First-principles data

At the B3LYP-D4/C-PCM level, the third intermediate in the aqueous cleavage of the Si-N bond of Si(NH2)(OH)2-NHSiH3 (a cluster model of silicon nitride) by HF2⁻ with NH4⁺ (3 further explicit waters, etchant at 1 mol/L, its parts already together, associative path; at this point: adduct) shows a distance between the central Si and the leaving N of 2.032 Å, a Si–F bond distance (new bond) of 1.654 Å and a ∠(new ligand–central atom–leaving group) of 86 degrees.
According to ωB97X-D3(BJ), the pre-reactive complex for gas-phase ligand exchange between Ta(CH₃)Cl₄ and Al(CH₃)₃ to form Ta(CH₃)₂Cl₃ and Al(CH₃)₂Cl (singlet spin state) has an entropy difference ΔS vs. free reactants (298 K, 1 bar) of -161.5 J/(mol K) and a total Hirshfeld charge of the reactant 1 fragment of 0.23 e.
At the rev-vdW-DF2 level, the TS for inward diffusion of N at Si-terminated ZrSi₂(021) (axes c < a < b, the most weakly bound atom of an adsorbed layer of 4.9 N atoms/nm² (3 per cell), with the others left on the surface, between its most stable site on the surface and that up to 2.58 Å deep) (remark: the highest saddle may be that of a move along the surface) shows a wavenumber ν̃ of the lower of two localised N modes across the path in a static lattice of 453 cm⁻¹ and a N vib. freq. (fixed host, higher of 2 modes ⊥ to path) of 570 cm⁻¹.
According to HSE06-D3(BJ)//r2SCAN+rVV10, the ligand transfer F* + SiBr4 → Br* + SiFBr3, which hands Br to a top Hf atom (originally bonded to 6 F) on amorphous form of HfF₄ (1.39 nm^2 surface supercell) (remark: not checked against measurements; one site of one small amorphous model) has an adsorption energy before reaction (negative if bound) of -0.66 eV, a reaction energy at infinite separation of both reactants and products of -0.34 eV, a reaction energy with products still adsorbed, relative to the separated reactants of -0.81 eV and an E_des(product) of 0.47 eV.
At the r2SCAN with semicore states level, an O atom (bonded to 1 In and 2 Ga at 1.85 to 2.16 Å) in amorphous In-Ga oxide (In:Ga = 1:2) (defect-free, quenched sample 5) (remark: such values missed their lab check; a learned potential made the glass) shows an electric quadrupole coupling constant C_Q of the O-17 nucleus of 5.55 MHz.
At the r2SCAN+rVV10 level, a free-standing (101) film of 6 cation layers cut from tetragonal (P42/nmc) HfO2 (indexed on a 3.6 × 3.6 × 5.2 Å cell, bare, doped with 2 Al for Hf and 1 O vacancy per 45 Å² cell, dopants in the outermost cation layer) (remark: not checked against measurements; the doped film is only metastable) shows an average bond-vector change from doping in cation layer 1, counting from the doped side of 0.79 Å, an average bond-vector change from doping in cation layer 2, counting from the doped side of 0.29 Å, an average bond-vector change from doping in cation layer 3, counting from the doped side of 0.11 Å, an average bond-vector change from doping in cation layer 4, counting from the doped side of 0.04 Å, an average bond-vector change from doping in cation layer 5, counting from the doped side of 0.02 Å and an average bond-vector change from doping in cation layer 6, counting from the doped side of 0.01 Å.
At the r2SCAN on HSE06 geometries level, Nb on Hf's site in monoclinic HfO2 in P21/c (charge 0, spin 1/2, about C1 symmetry, nucleus: Hf with 7 O at 2.05 to 2.24 Å, 3.4 Å from the atom with the most spin) shows an integrated spin magnetization in the atom's Voronoi volume of 0.008 electrons.
At the RPBE//r2SCAN+rVV10 level, the etch step *NH2 + *NH → *N + NH3(g) (NH3 forming from NH2 and a neighbouring NH; once the site has reacted with 3 HCl) on bare cubic TaN(100), distorted (1.54 nm^2 surface supercell) (remark: not checked against measurements; a better way to the gas may need less; a higher saddle may lie on the way; its electronic state is in doubt; other bonds change too; the ideal slab's distortion is peculiar to this cell; the initial surface may have a lower form; the reference surface relaxed to a lower form; the saddle covers only a later part of the step) shows an overall barrier including desorption (largest rise from any state to a later one) of 1.23 eV.